With HSE06, we obtain for an O atom (bonded to 2 Si at 1.63 Å with an angle of 131°; 4.9 Å from the defect's centre; 5.5 Å into the amorphous SiO2 from the other interface) at an O vacancy (charge 0; 3.0 Å into the amorphous SiO2 from the interface) in a stack of SiO₂ on InGaZnO₄ (both amorphous) (remark: one small model of the interface) a ground-state intrinsic atomic orbital (IAO) charge on the oxygen atom of -0.92 e.